Computed values

We ran r²SCAN+rVV10 with spin–orbit coupling on H interstitial inside the layer of free-standing monolayer 1T-PtS₂ (remark: the same atoms are lower as another defect; such values missed their lab check) and found that its acceptor ionization energy (0/−) is 1.37 eV, its (0/−) CTL below the CBM is 0.64 eV and its (0/-1) transition level referenced to vacuum is -5.23 eV.